[r²SCAN] V3CP (space group Cmcm), biaxial ε_∥ = +0.5%, (001) plane: longest V bond length in the first coordination shell = 2.077 Å, (001) out-of-plane strain = -0.405 %
[TPSS] bcc Fe (space group Im-3m), uniaxially strained by -2.4% along [111], zero transverse strain: net spin moment = 2.2 μ_B/atom; vs lab value: unstrained Fe (Im-3m): saturation moment per atom 2.22 μB (ground state)
[r²SCAN] NbW2Mo8 (space group C2/m), biaxial ε_∥ = -1.6%, (010) plane: atomic volume = 16 Å³ per atom
[r²SCAN+rVV10] Ni3Nb2S8 (space group P-3m1) (remark: not the ground state): ΔE_f = -0.8 eV atom⁻¹
[r²SCAN] Pt2CoAl2 (space group I4/mmm): D_calc = 11.72 g cm⁻³, mean nearest-neighbour (NN) spacing = 2.526 Å, lattice parameter a = 3.300 Å, unit-cell edge length c = 13.09 Å, avg. NN distance at the Pt site (14 neighbors) = 2.848 Å
[PET-OMAD-S (machine-learned potential)] Ga6N2P3As (space group P3m1), [1-100]–[0001] shear strain: +3%: total energy per atom referenced to zero strain = 2.127 meV per atom, tangential stress = 1.259 GPa
[HSE06] HfTaNbWC4 (space group Cm): atomic volume = 11 Å³ per atom
[PBEsol] Ge2SnTe4 (space group C2/m), biaxial ε_∥ = -1.6%, (001) plane: mean density of states in a window of roughly ±0.2 eV centred on E_F = 0.366 states/eV per atom, total energy per atom referenced to zero strain = 3.410 meV per atom, mean biaxial stress (tension positive) = -1.128 GPa
[HSE06] RaIrPdSe6 (space group P-6m2) (remark: doubtful: the cell's symmetry or starting geometry may have kept it from a lower structure): mean density of states in a window of roughly ±0.2 eV centred on E_F = 0.316 states/eV per atom
[r²SCAN+D3(BJ)+SOC] ordered LaSi0.25Ge0.75 (space group Cm) (remark: doubtful: it includes the strain energy of another functional's geometry): ΔE_f = -0.9 eV atom⁻¹
[HSEsol] C10H8Cl2CuI2N2 (space group P-1), +0.5% uniaxial strain along [100]: net spin moment = 0.0 μ_B/atom
[MACE-MPA-0 (machine-learned potential)] InAl5As3P3 (space group P3m1): atomic volume = 23 Å³ per atom